First-principles data

Q: What does r²SCAN+U give for pyrochlore Lu2V2O7 (space group Fd-3m)?
A: The formation enthalpy is -3.18 eV/atom.

Task: estimate the r²SCAN result for painite (CaAl9ZrO18B).
Answer: formation enthalpy -3.33 eV/atom